The etch step (*O)SiF3 + FNO(g) → *ONO + SiF4(g) (FNO breaking the last Si-O back bond; once the site has reacted with 1 HF) on amorphous SiO2 surface with 4.1 fluorine atoms per square nanometer (at the Si that starts bonded to F at 1.56, F at 1.57, F at 1.57 and O at 1.61 Å, whose 1.61 Å bond breaks, 1.45 nm² cell) was studied in transition-state theory on HSE06-D3(BJ)//r2SCAN+rVV10 (remark: r2SCAN+rVV10 missed its lab check on barriers; a lower path may exist; one patch of a glass that a learned potential made; one site of one small amorphous model; the surface is metastable, as it has a lower form), where its log base 10 of the number of barrier crossings per second per open site from the gas at 25 °C and 1 Torr equals -7.3, its log base 10 of the number of barrier crossings per second per open site from the gas at 250 °C and 1 Torr equals -4.0, its log base 10 of the number of barrier crossings per second per open site from the gas at 600 °C and 1 Torr equals -2.0 and its log10(k/s⁻¹) for barrier crossing from the adsorbed state at 25 °C equals 1.2.

Within transition-state theory on ωB97M-V//r2SCAN+rVV10 with a CCSD(T) cluster correction, the reaction GeH4(g) + Cl* → H* + GeH3Cl(g) (exchange with a surface group; the two bonds swap partners) at a surface Si atom on biaxially strained Cl-covered Si(001)-(2×1), ε = −1.5% (2.29 nm² cell) (remark: not checked against measurements) is found to have a decadic logarithm of the rate per available site in 1/s, from the gas phase over the barrier, at 1 Torr and 400 °C of -10.1, a decadic logarithm of the rate per available site in 1/s, from the gas phase over the barrier, at 1 Torr and 600 °C of -7.1, a decadic logarithm of the rate per available site in 1/s, from the gas phase over the barrier, at 1 Torr and 800 °C of -5.1 and a decadic logarithm of the rate per available site in 1/s, from the gas phase over the barrier, at 1 Torr and 1000 °C of -3.7.